Calculated properties

* Na$_2$CdS$_2$ [P3m1, trigonal]: r²SCAN+rVV10 V/N 21.7 Å³ per atom
* Ce2ThB6C3 [R-3m]: r2SCAN net magnetic moment μ 0.00 Bohr magnetons per atom
* Y2CoC [Immm]: r2SCAN maximum local magnetic moment 1.11 μB, volume magnetization μ$_{0M}$ 0.00 T, absolute DOS spin polarization at E$_F$ 0.00 %, FM stabilisation energy against the most favourable competing order -42 meV per magnetic atom
* BaInAlTe$_4$ [P4/nbm, tetragonal]: r2SCAN modulus of rigidity 13 GPa, E-modulus 32 GPa
* CoIr(112) surface [I4$_1$/amd, tetragonal]: r2SCAN surface energy γ 2.18 J/m²
* LaCuO$_3$(10$\bar{1}$4) surface [R$\bar{3}$c, rhombohedral]: r²SCAN+rVV10 WF 5.89 eV
* V$_3$Si$_2$O$_8$(100) surface [P2$_1$/c, monoclinic]: r2SCAN surface energy γ 0.87 J/m²
* L12 HfAl$_3$ [Pm$\bar{3}$m, cubic]: r2SCAN V/N 16.8 Å³ per atom
* ordered In$_{1.5}$Ga$_{0.5}$O$_3$ [Ia$\bar{3}$, cubic], H$_{i}$ center: r²SCAN, against HSE06's band edges E$_f$(H_i⁺) at the VBM referenced to H$_2$(g) -1.76 eV
* In$_2$GaP$_3$ [I$\bar{4}$m2, tetragonal]: r2SCAN modulus of rigidity 40 GPa, E-modulus 101 GPa
* RuCu2Zn5 [I4/mmm]: r2SCAN V/N 13.1 Å³ per atom
* Sr$_2$Ni$_5$Zn$_{12}$ [R$\bar{3}$m, rhombohedral], compare: elements: PBEsol PBEsol equilibrium volume 14.95 Å³ per atom, E$_{form}$ at the PBEsol level -0.220 eV atom⁻¹
* B82-Zr2Al [P63/mmc]: r2SCAN net magnetic moment μ 0.00 Bohr magnetons per atom
* ScAl$_2$Ge [I4/mmm, tetragonal]: r²SCAN, at 300 K with vibrations r2SCAN volume at 300 K including vibrational effects 17.59 Å³ per atom
* Mg$_7$NbO$_6$(O$_2$)$_5$ [R3, rhombohedral]: HSE06 calculated band gap 3.32 eV
* Fe5Co4Ge [C2/m], (31-2) surface: r2SCAN WF 4.80 eV